formula; case; functional; remark; ground-state QTAIM charge of Mo [e]; QTAIM charge of Mo in the presence of the core hole, including the hole's charge [e]
bare Mo(110); "surface Mo atom (bonded to 10 Mo, and to Al of the adsorbate; 0.1 Å below the adsorbate-free surface's top heavy atom; one of 2 alike) beside the adsorbed product of the step AlMe3 → AlMe2* + Me*, coverage 0.89 per nm²"; r2SCAN on r2SCAN+rVV10 geometries; the product may have lower forms; -0.33; -0.78